FePd4Zn in P4/mmm
functional: r²SCAN
Fermi-level density of states: 0.39 per eV per atom

ScTiSi2 in Amm2
functional: r²SCAN
electron occupation of the 3d subshell per scandium atom: 2.1
centre of gravity of the occupied Sc 3d states with respect to the Fermi energy: -2.08 eV
electron occupation of the 3d subshell per titanium atom: 3.0
centre of gravity of the occupied Ti 3d states with respect to the Fermi energy: -1.65 eV
electron occupation of the 3p subshell per silicon atom: 3.1
centre of gravity of the occupied Si 3p states with respect to the Fermi energy: -3.55 eV

Nb5W4Mn in P4/mmm
functional: r²SCAN
perceptual lightness L*: 80
a*: 2
b* (CIELAB color): 2
CIELAB chroma C*: 2

RaPaO2N in P4/mmm
functional: r²SCAN
electron effective mass m*: 5.90 m_e

CuPdO3 in P-1
functional: r2SCAN+U
Néel temperature: 47 K
mean-field ordering temperature: 91 K
Curie–Weiss temperature: -74 K
spin-wave bandwidth: 48 meV
spin-wave velocity vsw (maximum): 22 km/s
min. magnon speed: 6.2 km/s

C15H12N2O4 in P-1
functional: r2SCAN+rVV10
electron occupation of the 2p subshell per carbon atom: 2.7
occupied C 2p band centre relative to the VBM: -4.93 eV
electron occupation of the 1s subshell per hydrogen atom: 0.7
occupied H 1s band centre relative to the VBM: -5.97 eV
electron occupation of the 2p subshell per oxygen atom: 4.4
occupied O 2p band centre relative to the VBM: -3.97 eV

ScZr2NiAu2Al3 in Amm2
functional: r²SCAN
absorptive part ε2 of the interband dielectric function averaged from 800 to 2500 nm: 39

Ba5Al5P in P-6m2
functional: r²SCAN
Fermi-level density of states: 0.20 per eV per atom

CuCd(SeO3)2 in P21/c
functional: r²SCAN
elastic tensor component C46: -2.8 GPa

ordered Sr0.5Ca1.5Si in Pmc2_1
functional: r²SCAN
B/G: 1.60
vl: 5.28 km/s
shear sound velocity: 3.08 km/s
average elastic wave velocity vm: 3.42 km/s
Debye temperature: 331 K
κ_min: 0.68 W/m·K

LuPdGe in Imm2
functional: r²SCAN
orbital-resolved DOS at EF for Lu 5d (eV⁻¹ per Lu atom): 0.38
orbital-resolved DOS at EF for Lu 4f (eV⁻¹ per Lu atom): 0.002
orbital-resolved DOS at EF for Pd 4d (eV⁻¹ per Pd atom): 0.19
orbital-resolved DOS at EF for Ge 4s (eV⁻¹ per Ge atom): 0.016
orbital-resolved DOS at EF for Ge 4p (eV⁻¹ per Ge atom): 0.34

Cs4RbReO6 in C2/m
functional: r²SCAN
density of states effective mass for electrons: 1.1 m_e
electron effective density of states (Nc) at 300 K: 3e+19 cm^-3
energy separation to the next conduction band: 0.32 eV
mh*: 6.2 m_e
m*_DOS,h: 7.8 m_e
effective density of states in the valence band at 300 K: 5.5e+20 cm^-3

TiPd5 in Cmmm
functional: r²SCAN
orbital-resolved DOS at EF for Ti 3d (eV⁻¹ per Ti atom): 0.50
orbital-resolved DOS at EF for Pd 4d (eV⁻¹ per Pd atom): 0.36

K2BaThSe4 in P2/m
functional: r2SCAN+rVV10
conduction-band effective mass along b: 0.51 m_e
me* along [101]: 0.68 m_e
me* along [10−1]: 2.7 m_e

Ba2PdGa3Ge4 in P-4m2
functional: r²SCAN
ratio of absorption cross-section to particle volume for a small sphere suspended in water at wavelengths of 400 to 700 nm: 16 μm²/μm³
ratio of absorption cross-section to particle volume for a small sphere suspended in water at wavelengths of 700 to 1350 nm: 4.9 μm²/μm³

Na4BaBr6 in Cmcm
functional: HSE06
calculated bandgap energy: 5.5 eV